DFT results

formula & symmetry & case & functional & remark & result \\
\hline
HfZrGe2Si2 & F222 & - & PBEsol & - & mean distance from Hf to its 10 nearest neighbours 2.839 Å \\
rock-salt ScSe & Fm-3m & (001) surface, 10.8 Å film & PBEsol & - & mean distance to the nearest neighbour 2.682 Å; distance between the film's outermost nuclei 8.767 Å; shortest distance between two atoms 2.636 Å \\
ordered RuGe0.5Si0.5 & P4/mmm, #123 & (110)-oriented surface, 6.3 Å film & rVV10 & - & work function 4.97 eV \\
aluminum antimonide & P3m1, #156 & Pb substituting for Al (Pb_Al), 1 in 18 & PBE & doubtful & net spin moment of the cell 0.467 μB; largest spin moment on one atom 0.034 μB \\
PdNiSi2 & Pmn21, #31 & - & vdW-DF2 & - & theoretical band gap 0.00 eV \\
δ-titanium dihydride & Fm-3m, #225 & (110)-oriented surface, 4.6 Å film & PBEsol & - & work function 3.32 eV \\
HfTiSi4 & F222 & (110) surface, 4.3 Å film & PBE & doubtful & work function 3.68 eV \\
TaNbO5 & Pmm2 & - & PBE & - & lattice constant a 3.856 Å; lattice constant b 13.06 Å; lattice constant c 3.951 Å \\
ordered BeBr0.5Cl1.5 & Cm, #8 & - & HSE06 & doubtful: it includes the strain energy of another functional's geometry & energy of mixing from BeBr2 and BeCl2 in the Ibam structure 0.763 meV/atom \\
gamma-CuTi-type TiAg & - & (110)-oriented surface, 8.1 Å film & PBEsol & - & mean distance to the nearest neighbour 2.769 Å; distance between the film's outermost nuclei 6.075 Å; shortest distance between two atoms 2.713 Å \\
CsKS & F-43m & (110) surface, 5.5 Å film & r2SCAN & - & electron affinity 0.90 eV \\
hexagonal-diamond Ge & P63/mmc & (10-10) surface, 13.9 Å film, hydrogen-capped & LDA & - & electron affinity 3.22 eV \\
TaNb2W4Al & P4/mmm & neutral Ta-on-W antisite, 32-atom cell & PBE & - & density of states within about 0.4 eV of the Fermi level 0.867 states/eV per atom \\
D022 titanium trialuminide & - & (100)-oriented surface, 5.7 Å film & PBEsol & - & work function 4.42 eV \\
HfTi3Si8 & C2 & - & r2SCAN & - & density of states within about 0.4 eV of the Fermi level 0.254 states/eV per atom \\
AlBAsSb & R3m, #160 & neutral H interstitial (H_i), 28-atom cell, from the pure elements & PET-OMat-S (machine-learned potential) & - & defect formation energy 0.72 eV \\